Computed values

compound, symmetry, case, method, remark, substitutional energy [eV]
Sc3ZrGe2C2, "P3m1, No. 156", "Ti_Sc defect (site 1 of 3), 1 out of 12", SOGGA11, doubtful: it includes the strain energy of another functional's geometry, -0.23